Calculated properties

defect complex V_O + 2 H near the heterointerface of an amorphous ZrO₂ film on amorphous Al₂O₃ (in the amorphous Al₂O₃, 0.1 Å away from interface 1) was studied in TASK (remark: one site in one model; shallow levels aren't counted; the passivant doesn't stay bonded at the defect; includes a wider rearrangement of the stack), where its preferred charge state for a Fermi level at the valence band top of amorphous ZrO₂ equals 4 e and its stable defect charge for the Fermi level at the bottom of the conduction band of amorphous ZrO₂ equals -1 e.

Within HISS, V_O with added F near the a-ZrO₂/a-SiO₂ interface (in the amorphous ZrO₂, 0.3 Å away from interface 1) (remark: one site in one model; shallow levels aren't counted) is found to have a preferred charge state for a Fermi level at the valence band top of amorphous ZrO₂ of 1 e and a stable defect charge for the Fermi level at the bottom of the conduction band of amorphous ZrO₂ of -1 e.